Calculated properties

r2SCAN0 run on BaCaTi2O6 [R3m, rhombohedral], using the BaSrTi2O6 cell parameters finished: calculated min. direct gap = 4.850 eV
GW (G0W0 from PBE) run on ordered Sr0.5Ba0.5F2 [P4/mmm, tetragonal] finished: calculated min. direct gap = 9.855 eV
LDA run on ordered GaSe0.75S0.25 [P3m1, trigonal] finished: calculated min. direct gap = 0.873 eV
HSEsol run on PbSi7C8 [P3m1] finished: calculated min. direct gap = 1.881 eV